Calculated properties

We ran PET-OMat-S (machine-learned potential) on Ba2CuAgSb2 (P-6m2) (1 + 1 superlattice) and found that its elastic Debye temperature is 213.9 K.

When NaLiTiCrSe4 (P2/m) (1 + 1 superlattice) is calculated with MACE-MPA-0 (machine-learned potential), the elastic Debye temperature is 293.4 K.